Calculated properties

When Hf on In's site next to a vacancy of Ga in InGaZnO4 (P2/m) (with its cations ordered, on the In site with 6 O neighbours at a mean 2.19 Å, net spin 1 μB at charge -1 and 0 μB at charge -2) is calculated with HISS (remark: such values missed their lab check), the E_em^vert (e⁻ capture, initial q = -1) is 0.54 eV, the vertical optical ionization energy, electron to the conduction band, initial charge state -2 is 3.33 eV, the vertical photoluminescence energy for hole capture at charge -2 is 0.71 eV and the optical ionization energy (vertical) for hole detrapping from charge -1 is 3.50 eV.
When the surface reaction Ni(PF3)2(a) → Ni(PF3)(a) + PF3(a) on NiSi(010) terminated by both Ni and Si atoms (cell with b < a < c) is calculated with harmonic transition-state theory on r2SCAN+rVV10//rev-vdW-DF2 (remark: the same calculation in rev-vdW-DF2 missed its lab check on barriers), the decadic logarithm of the forward rate coefficient in s⁻¹ at 200 °C is 4.9, the decadic logarithm of the forward rate coefficient in s⁻¹ at 300 °C is 6.3, the decadic logarithm of the forward rate coefficient in s⁻¹ at 400 °C is 7.2 and the log10 of the reverse rate constant in s⁻¹ at 300 °C, per site at unit coverages is 0.5.
We ran HSE06 ΔSCF on r2SCAN+rVV10 geometries on an O atom (bonded to C; O-C 1.14 Å; one of 5 alike) of intact adsorbed dicobalt hexacarbonyl tert-butylacetylene on clean (100) surface of germanium with p(2×2) ordering of buckled dimers (θ = 0.78 nm⁻²) (remark: its lab check passed, but had no case like this; partly dissociated, with a bond stretched by over 18%; less sure, as electrons probably drifted into a level that the hole pulls down) and found that its O 1s core-level binding energy (CLBE, from the surface's pre-adsorption vacuum level, aligned to one measured peak) is 538.37 eV.
We ran HSE06 on B on N's site next to N on B's site in h-BN (P63/mmc) (at the measured lattice, charge 0, C1 but nearly Cs symmetry) and found that its length of the shortest B–N bond at the defect center in a supercell of 96 lattice sites with single-k-point sampling is 1.334 Å.
We ran HSE06 on r2SCAN geometries on an O atom (bonded to 2 Ga and 1 Zn at 1.84 to 2.04 Å) in amorphous Ga-Zn oxide (Ga:Zn = 1:1) (defect-free, quenched sample 3) (remark: such values missed their lab check; a learned potential made the glass) and found that its nuclear quadrupole coupling constant C_Q of ¹⁷O is 5.67 MHz.
We ran optB88-vdW//rev-vdW-DF2 on the elementary step CH3N(CH3)CH(O)CHN(CH3)CH3* + * → CH3N(CH2)CHCH(O)N(CH3)CH3* + H* on Co(0001) (remark: not checked against measurements) and found that its reaction energy for separately adsorbed reactants and products is -0.07 eV.
When the point defect Tc_{Ti} in rutile (TiO2) (charge 0, spin 3/2, about D2h symmetry, nucleus: Ti with 6 O at 1.93 to 2.00 Å, 2.98 Å from the atom with the most spin, mean of 2 alike) is calculated with r2SCAN on HSE06 geometries, the site spin magnetisation (Voronoi-cell integration) is 0.017 electrons.
When the reaction O-H* + O-BH2* → (O)2BH* + H2 (later ligand exchange; following O-H* + BH3 → O-BH2* + H2; the grafted B is bonded to one O and one OH of the surface) on amorphous SiO2 with 4.1 OH per nm² (1.45 nm² cell) is calculated with HSE06-D3(BJ)//r2SCAN+rVV10 with a CCSD(T) cluster correction (remark: not checked against measurements; one patch of a glass that a learned potential made), the ΔE_rxn (to separated products) is -0.90 eV, the reaction energy excluding product desorption is -0.99 eV and the energy required to desorb the gaseous product is 0.09 eV.
We ran PBEsol ΔSCF on r2SCAN+rVV10 geometries on an F atom (bonded to C; one of 2 alike) of intact adsorbed CHF3 on hydroxylated m-ZrO2(-111) at a bridging OH coverage of 4.5 nm⁻² (θ = 0.75 nm⁻²) (remark: not checked against measurements) and found that its F 1s BE shift (reference: F attached to C in CHF3 vapor) is -0.94 eV.
When an O atom (bonded to 3 Al at 1.74 to 1.85 Å; 2.9 Å from the defect's centre; 1.3 Å into the amorphous Al2O3 from the interface at the N face (000-1) of Al0.25Ga0.75N) at an N dangling bond (backed by two Ga and one Al) with S in place of the N (charge 0; 0.6 Å into the Al0.25Ga0.75N from the interface at the N face (000-1) of Al0.25Ga0.75N) in a stack of (0001) Al0.25Ga0.75N capped with Al2O3 is calculated with PBEsol ΔSCF on HSE06 geometries (remark: atoms' shifts narrowly missed their lab check; one small model of the interface; the glass has partly ordered), the XPS binding-energy shift of O 1s from the same atom's defect-free value is -0.17 eV, the O 1s chemical shift due to initial-state effects, relative to the same atom in the defect-free system is -0.20 eV and the screening part of the defect-induced O 1s core-level shift (same atom, with vs. without the defect) is 0.03 eV.
When a surface O atom (bonded to 2 H and Zn; donating 2 H bonds to O; 0.7 Å above the adsorbate-free surface's top heavy atom) beside intact adsorbed Mo(CO)6 on (0001)-oriented wurtzite-phase ZnO, surface-hydroxylated to 5.6 bridging OH groups/nm² (θ = 0.92 nm⁻²) is calculated with r2SCAN ΔSCF on r2SCAN+rVV10 geometries (remark: its lab check passed, but had no case like this; the slab has an unscreened polarization field; the slab's own field lowers the top's lines by roughly 0.2 eV against the substrate's; a bond of the surface opens), the O 1s core-level binding energy (CLBE, from the surface's pre-adsorption vacuum level, aligned to one measured peak) is 536.06 eV, the ΔBE(O 1s) vs. the substrate peak is 2.78 eV and the initial-state part of BE(O 1s) − BE(substrate O 1s) is 0.94 eV.
When a BaTiO3–CaTiO3 perovskite superlattice with (111) orientation (layering 3/1 (cation planes), stress-free, SG P1, pseudocubic frame with a ≤ b ≤ c, single-domain, 0 K, clamped lattice) is calculated with r2SCAN+rVV10 with PBEsol's Born charges and ε∞ (remark: this method missed its lab check; the cell is polar, so this may be a frozen ferroelectric's response), the average static dielectric constant is 188, the cross-plane static dielectric constant κ is 183, the static relative permittivity along the a axis is 356, the static κ along the b axis is 180 and the static k value in the c direction is 27.1.
We ran r2SCAN on interstitial H near the interface of HfO2 on GaN(0001) (1.1 Å into the amorphous HfO2 from interface 1, the Ga face, (0001), of GaN against HfO2, bonded to 1 O at charge +1, bonded to 1 Ga + 1 Hf at charge -1) (remark: one site in one model; a metastable level in HSE06; the H stays a proton, with its electrons on the stack's own atoms; its depth differs with its charge; the same calculation in HSE06 missed its lab check) and found that its trap energy E_T − E_V for the 0/-1 transition, with respect to the GaN valence band is 1.06 eV.
We ran HSE06 ΔSCF on r2SCAN+rVV10 geometries on a V atom (in C6H14O3V; bonded to 3 O, and to 2 O of the surface) of the adsorbed product of the step O-H* + VO(OiPr)3 → O-VO(OiPr)2* + iPrOH on (-111)-oriented monoclinic HfO2 after surface hydroxylation (2.3 × 10¹⁴ terminal and 2.3 × 10¹⁴ bridging OH groups/cm²) (θ = 0.76 nm⁻²) (remark: its lab check passed, but had no case like this; its calibration, in a metal, may not carry over; the product may have lower forms; less sure, as electrons probably drifted into a level that the hole pulls down; less sure for a transition metal in a compound) and found that its V 2p3/2 core-level binding energy (CLBE, from the surface's pre-adsorption vacuum level, aligned to one measured peak) is 522.25 eV.
When gaseous As(NEtMe)2(OH) (name: bis(ethylmethylamino)(hydroxy)arsine) is calculated with binary-encounter-Bethe (BEB) theory on Hartree-Fock orbitals with an ωB97M-V threshold (remark: this method missed its lab check), the maximum total ionisation cross section by electron impact is 25.2 Å².
We ran r2SCAN+rVV10 on the etch step (*N)Si(OH)3 + H2O(g) → *NH + Si(OH)4(g) (H2O breaking the last Si-N back bond; once the site has reacted with 2 H2O; the site also has a dative bond to *NH2) on NH2/NH-terminated β-Si3N4(10-10) (4.5 NH2/nm², 4.5 NH/nm²) (cell area 1.32 nm²) and found that its length of the newly formed N–H bond in the product is 1.02 Å.
When a neutral Sc atom on Ga's site in clean GaN(11-20) (1.14 nm² cell) is calculated with RPBE//r2SCAN+rVV10 (remark: r2SCAN+rVV10 missed its lab check), the E_seg (atomic layer 5 → 1, negative = favorable) is -0.63 eV, the layer-5-to-layer-2 segregation energy, counting atomic layers (negative means favourable) is -0.07 eV, the segregation energy, E(atomic layer 3) − E(atomic layer 5) is -0.03 eV and the 5th-to-4th-layer segregation energy (negative if favourable) is 0.02 eV.
We ran rev-vdW-DF2 on the band of the antisymmetric W-F stretch of F bonded to Ru and W (the lower in wavenumber of 2 such; one mode per cell) at the reacting site after the step WF6 → WF5* + F* on clean Ru(0001) surface (1.0 nm² surface cell) (remark: not checked against measurements; the product may have lower forms) and found that its IR intensity per cell with the field normal to the surface is 0.1 km/mol.
We ran PBEsol on grain-boundary diffusion of Ir vacancies along the Σ3 (111)[1-10] symmetric tilt boundary of CsCl-type IrAl (remark: not checked against measurements) and found that its migration barrier in the easiest direction minus the bulk's, plus the segregation energy is -1.35 eV.
When Cl:CdSe in the wurtzite (P6₃mc) structure at [Cl] = 4.9×10²⁰ cm⁻³, i.e. 2.78% of the Se sites (periodic doping, neutral charge state, lattice vectors held at pristine r2SCAN+rVV10 values, SOC off) is calculated with LAK on r2SCAN geometries (remark: the same calculation in HSE06 missed its lab check), the computed change in E_g with doping (host-like valence edge to host-like conduction edge) is -0.039 eV.
We ran BEEF-vdW on rev-vdW-DF2 geometries on an ordered monolayer of the amine C4H11N (R-NH2 → RNH2*, R = butyl) on bare tetragonal SrTiO3(001), TiO2-ended (4.95 molecules per nm², 3 per cell) (remark: not checked against measurements) and found that its monolayer formation energy per molecule from the uncoated substrate and the vapor (negative values favorable) is -1.00 eV.
When Cl at a vacancy of Os near Os on Al's site in AlOs (Pm-3m, cubic) is calculated with r2SCAN, the distance from the Cl defect atom to the nearest Os site of the perfect lattice is 0.71 Å.
When a nearest-neighbor Y_{Zr}–H_{i} pair in zircon (ZrSiO4) (charge 0, C1 symmetry, local vibrational mode: the highest of 4, mainly a stretch of O-H) is calculated with r2SCAN (remark: the structure may be metastable in r2SCAN; rough, as the stretch pulls hard on its neighbours), the harmonic frequency is 3224 cm^-1, the wavenumber ν̃ in the harmonic approximation for ²H on the defect's H site is 2348 cm^-1 and the harmonic frequency ω with an O atom 0.99 Å away from the defect's H labeled as ¹⁸O instead of ¹⁶O is 3213 cm^-1.
We ran HSE06-D3(BJ)//r2SCAN+rVV10 on the etch step F(g) → F (on its neighbour Si), with none of the surface's bonds parted (the first reaction of F• near the C-Si back bond of (*Si)2(*SiF)CF; C in place of the reacting Si atom) on dimer-reconstructed Si(100)-(2×1) surface with each dimer atom capped by one F (1.18 nm² supercell) (remark: not checked against measurements; a structure isn't fully relaxed; its electronic state is in doubt) and found that its energy of the product relative to the separated reactants is -3.19 eV.
We ran RPBE//r2SCAN+rVV10 on the reaction InMe3 → InMe2* + Me* (dissociative adsorption) on W(110) with a half-monolayer (2×1) array of O adatoms in 3-fold hollow positions (1.13 nm² supercell) (remark: not checked against measurements) and found that its reactant adsorption energy (negative if bound) is 0.44 eV, its E(product) − E(separated reactants) is -0.09 eV and its reaction energy at the most stable site found, from separated reactants to product is -0.52 eV.
When the reaction Si-O + CH3OH → Si-OCH3 + H-O of one molecule with one Si-O bond in porous organosilica glass (SiCOH) with Me/Si = 2/3 (simulation cell: Si27C18O45H54) (mean value for 3 representative bonds) is calculated with r2SCAN+rVV10 (remark: this method missed its lab check on reaction energies; the glass is a bond-switching model), the energy of reaction from the separated gas molecule and glass, negative when energetically favored is 0.08 eV.
We ran ωB97M-V//ωB97X-D3(BJ) on the reactant complex of the gas-phase insertion MoCp2Cl2 + SiH2 → Mo(SiH2Cl)Cp2Cl (singlet) (remark: not checked against measurements) and found that its H(298 K) − ΣH(free reactants, 298 K) is -103.2 kJ mol⁻¹.
When gaseous InMe(OSiMe3) (name: methyl(trimethylsiloxo)indium) is calculated with binary-encounter-Bethe (BEB) theory on G0W0 levels//ωB97X-D3(BJ) (remark: not checked against measurements), the total ionization cross section at an incident electron energy of 50 eV is 21.8 Å², the total ionization cross section at an incident electron energy of 70 eV is 22.9 Å², the total ionization cross section at an incident electron energy of 100 eV is 22.2 Å², the total ionization cross section at an incident electron energy of 200 eV is 17.7 Å², the total ionization cross section at an incident electron energy of 500 eV is 10.4 Å² and the total ionization cross section at an incident electron energy of 1000 eV is 6.37 Å².
When the removal of one surface atom as Si(g) on Si0.5Ge0.5(100) p(2×2) buckled-dimer surface with 0.8 O atoms nm⁻² adsorbed on the initially clean surface (1.23 nm² supercell) is calculated with rev-vdW-DF2//r2SCAN+rVV10 (remark: not checked against measurements; a rebuilt layer, which a real surface needn't reach; an upper bound; one random arrangement of the alloy), the ΔE_rem (minimum over sites found, any ligands supplied by the surface) is 4.96 eV.
We ran PBEsol on r2SCAN+rVV10 geometries on wurtzite GaN with Be replacing Ga at the 180° domain wall on (21-30) (kinked IDB*, kink spacing 2½ cells, migrating by kink motion, charge state -1, one defect per 87 Å² of wall) (remark: not checked against measurements; uncorrected for its images' field, which can attract the wall) and found that its defect–wall interaction energy, with attraction counted as positive is 0.128 eV and its abs(E_domain 1 − E_domain 2) of the defect is 0.000 eV.
We ran HSE06 on r2SCAN geometries on an O atom (bonded to 2 In and 3 Zn at 1.95 to 2.64 Å) in amorphous In-Zn oxide (In:Zn = 2:1) (defect-free, quenched sample 4) (remark: such values missed their lab check; a learned potential made the glass) and found that its nuclear quadrupole coupling constant C_Q of ¹⁷O is 1.90 MHz.
When a nearest-neighbor C_{N}–O_{N} pair in wurtzite AlN (P6_3mc, hexagonal) (charge 0, Cs symmetry, atom: the defect's C, with 4 Al as neighbours) is calculated with HSE06 at r2SCAN's lattice, the highest single-atom vibrational wavenumber with all other atoms frozen is 787 cm^-1.